First-principles data

- gas-phase dissociation SiH(NEt2) → SiH + NEt2: r2SCAN-D4//ωB97X-D3(BJ) (remark: not checked against measurements) energy required to break the bond at T = 0 K 3.80 eV
- beta-trisilicon tetranitride (P6₃/m), point defect Hᵢ, spin state with total moment 1 μB for defect charge 0 and 0 μB for defect charge -1, metastable form of the defect at charge -1: HISS (remark: one charge is never the lowest (negative U); such values missed their lab check) E_rel (q = 0, from the q = -1 geometry) 2.38 eV, E_rel (q = -1, from the q = 0 geometry) 1.61 eV
- 180° domain wall on the (101̄0) plane in wurtzite AgI, zigzag domain wall with the IDB* atomic structure: HSE06 on r2SCAN+rVV10 geometries (remark: not checked against measurements; sensitive to the k-mesh; a lower form on the path isn't counted) σDW 155.2 mJ/m²
- diamond cubic elemental silicon, point defect Re_Si, +1 charge state, spin-1, nearly tetrahedral (Td): PBEsol on HSE06 geometries (remark: another electronic state than HSE06's; not a gapped ground state in this method) total spin-up minus spin-down population of the Re atoms 0.42 electrons, total spin-up minus spin-down population of the Si atoms 1.57 electrons
- tellurobismuthite (dibismuth tritelluride), point defect Alᵢ: r2SCAN+rVV10 Q_Bader(Al), q = +3 2.02 e, Q_Bader(Al), q = +1 1.76 e
- CH₃CH₂C* → CH₃CHC* + H* on Ru/Si-terminated RuSi(110) with the CsCl structure: r2SCAN+rVV10//rev-vdW-DF2 (remark: the same calculation in rev-vdW-DF2 missed its lab check) forward activation barrier from the adsorbed reactant 0.32 eV
- anatase titanium(IV) oxide (I4₁/amd), point defect V_Ti, charge 0, spin 1, about C1 symmetry, nucleus: O with 3 Ti at 1.94 to 1.97 Å, 2.86 Å from the atom with the most spin: HSE06 (remark: the state is in doubt) ¹⁷O isotropic hyperfine coupling constant -1.51 MHz, anisotropic ¹⁷O hyperfine coupling constant b (A∥ = a + 2b) -1.06 MHz, ¹⁷O nuclear quadrupole coupling e²Qq/h -1.09 MHz, asymmetry parameter of the electric-field-gradient (EFG) tensor 0.29, Voronoi atomic spin population ρ 0.010 electrons, l = 1 component of the spin population in the atom's PAW sphere 0.008 electrons
- aqueous conversion of [Ba(HO2)(H2O)8]⁺ (capped square antiprismatic, singlet, ligand bound by 1 O, protonated at O) to [Ba(HO2)(H2O)7]⁺ (square antiprismatic, singlet, ligand bound by 1 O, protonated at O), balanced by liquid water; ligand, in any protonation state: peroxide: PBE0-D3(BJ)/SMD//B3LYP-D4 with no outer waters (remark: not checked against measurements) change in standard Gibbs free energy at 25 °C -4.1 kJ/mol